DFT results

gamma′-GaSe in R-3m / r²SCAN+rVV10 / enthalpy of formation: -0.67 eV/atom; vs experimental value: GaSe (phase not stated): formation enthalpy -146.4 kJ/mol (298 K)
Ca$_2$MgCd in Fm-3m / DFT (r2SCAN) / magnetic moment: 0.00 Bohr magnetons per atom
RbGaSe$_2$ in C2/c, temperature: 300 / Boltzmann equation in PET-MAD, on a structure that the potential relaxed and DFT didn't / mean lattice thermal conductivity κ$_L$ at 300 K (BTE, machine learning potential): 0.83 W/(m·K) / largest eigenvalue of the κ$_l$ tensor at 300 K (MLIP + BTE): 1.73 W/(m·K) / lattice thermal conductivity along the least conductive direction at 300 K (BTE, machine-learned potential): 0.38 W/(m·K) / lattice thermal conductivity anisotropy ratio κ$_{max}$/κ$_{min}$ at 300 K (BTE, machine-learned potential): 4.49 / average lattice thermal conductivity without isotope scattering at 300 K from the Boltzmann transport equation with a machine-learned interatomic potential: 0.85 W/(m·K) / mean frequency-normalised phonon linewidth at 300 K from MLIP-based Boltzmann transport: 5.2 %
Mg$_2$SnO$_4$ (magnesium orthostannate) in R3m / DFT (r2SCAN) / volume: 11.4 A^3/atom
Li$_2$InSb in Fm-3m / DFT (r2SCAN) / magnetic moment: 0.00 Bohr magnetons per atom
ScTa$_2$C$_3$ in P-3m1 / DFT (PBEsol) / magnetic moment: 0.00 Bohr magnetons per atom
MgCdAs in F-43m / DFT (PBEsol) / crystal density: 5.04 g/cm3 / electronic density of states at the Fermi level N(E$_F$): 0.71 per eV per atom
Ti$_2$Pd$_2$In in P4/mbm / DFT (r2SCAN) / volume: 16.9 A^3/atom
LiBiTe2 in R-3m, temperature: 300, carriers: holes, doping: 19 / phonons at Γ and the response to a field (r²SCAN+rVV10) / static permittivity entered in the AMSET transport calculation: 101.4 / effective polar-mode energy E$_{po}$: 22 meV
K3InAl4Te8 in Cc / DFT (r2SCAN) / crystal density: 3.96 g/cm3 / cohesive energy: 3.18 eV/atom
BaEuS6 in P-4 / DFT (r2SCAN) (remark: the magnetic order is undecided) / magnetic moment: 0.88 Bohr magnetons per atom
RbInI2 in P4/mmm / r²SCAN+rVV10 / enthalpy of formation: -1.08 eV/atom
VO$_2$F (vanadium dioxide fluoride) in Cc / DFT (r2SCAN) / energy relative to the most stable decomposition products: 52 meV per atom
SrCdSbBr in P-3m1 / a calculation of effective masses (r²SCAN on HSE06+D3's structure, without spin-orbit coupling) (remark: or more) / maximum directional electron effective mass: 50 m_e
half-Heusler MgCuSb in F-43m / DFT (PBEsol) / enthalpy of formation: -0.29 eV/atom
K$_3$PS$_3$ in R3m / DFT (r2SCAN) / volume: 27.5 A^3/atom
KAlSn in P-6m2 / DFT (r2SCAN) / enthalpy of formation: -0.19 eV/atom
NaSi$_2$P$_5$ in C2/m / r²SCAN+rVV10 / crystal density: 2.23 g/cm3 / cohesive energy: 3.82 eV/atom
Li$_2$MoO$_4$ (lithium orthomolybdate) in Pmn2$_1$ / DD-r²SCANH with spin-orbit coupling / DD-r²SCANH E$_g$(min. direct) − E$_g$(fundamental): 0.02 eV
Si$_2$AsPCl$_2$ in Pm / r²SCAN+D4 / volume: 23.7 A^3/atom
Sr$_3$In$_{11}$ in Immm / DFT (r2SCAN) / integrated solar absorptance A$_{sol}$ of an optically flat surface: 31 % / Q$_{LSP}$ (−ε′/ε″) at 633 nm: 0.29 / spectral reflectance at 633 nm: 64 % / T$_{vis}$ (daylight, 10 nm thick film): 16 % / 633 nm reflectivity contrast between light polarizations: 5 points / ratio of the second-largest to the largest principal plasma energy: 0.99
TiTeSe in P2/m / DFT (r2SCAN) / volume: 26.1 A^3/atom
YTe (yttrium monotelluride) in P6$_3$/mmc / DFT (r2SCAN) / magnetic moment: 0.00 Bohr magnetons per atom
LuBr3 in P63/mmc / the Bethe-Salpeter equation (on r²SCAN's bands) / total oscillator strength density of the lowest-lying bright exciton: 1.58 per nm³ / E(S$_1$) − E(T$_1$): 36.0 meV / Bethe-Salpeter binding energy E$_b$ of the first singlet exciton: 0.894 eV / splitting between the lowest singlet and the lowest bright exciton: 255 meV
TlZnMoO$_4$(OH) in Pnma / DFT (r2SCAN) / high-frequency dielectric constant ε$_∞$ (r2SCAN): 4.14
LiMg$_2$Ge in Fm-3m / DFT (r2SCAN) / integrated solar absorptance A$_{sol}$ of an optically flat surface: 34 % / Q$_{LSP}$ (−ε′/ε″) at 250 nm: 1.93 / spectral reflectance at 250 nm: 73 % / T$_{vis}$ (daylight, 10 nm thick film): 28 %
PaNSe in P4/nmm / r²SCAN+rVV10 / crystal density: 10.24 g/cm3 / energy relative to the most stable decomposition products: -239 meV per atom / cohesive energy: 6.85 eV/atom
L12 YAl3 in Pm-3m / linear response in r²SCAN / electron-phonon coupling parameter λ$_{el}$-ph: 0.25
AlOI (aluminum oxide iodide) in Pmmn / r²SCAN+D4 / crystal density: 4.88 g/cm3 / energy relative to the most stable decomposition products: 212 meV per atom
Cs$_2$HgPdCl$_6$ in I4/mmm / hybrid DFT (HSE06) / theoretical E$_g$^dir: 2.40 eV
MgIr$_2$Al in P4/mmm / DFT (r2SCAN) / crystal density: 12.91 g/cm3 / cohesive energy: 5.66 eV/atom / electronic density of states at the Fermi level N(E$_F$): 0.23 per eV per atom
KSr$_3$SiCl$_3$ in Pm-3m / r²SCAN+rVV10 with independent particles and r²SCAN+rVV10's gap / electronic contribution to the relative permittivity at the independent-particle level: 11.68 / spread of the absorption onset energy E$_{onset}$ between polarisations: 0.00 eV